DFT results

compound; space group; case; theory; remark; result; lab value
Zr4Pt4PbGeSn2; Cm; -; GGA-PBEsol; doubtful; mean electron effective mass 0.88 electron masses; -
cubic cuprous nitride; -; uniaxial strain ∥ [111]: +3%, transverse dimensions constant; LDA; -; calculated band gap 0.3 eV; unstrained Cu3N (Pm-3m): band gap = 1.75 eV
orthorhombic AgBiSe; Pnma; -; r²SCAN; -; formation energy -0.1 eV per atom; -
CdSb2; I4122; -; r²SCAN; -; "lattice constant a 8.716 Å; lattice constant c 5.074 Å; density 6.133 g/cm³; mean distance to the nearest neighbour 2.862 Å; shortest distance from Cd to its first shell of neighbours 2.919 Å; longest distance from Cd to its first shell of neighbours 2.919 Å"; -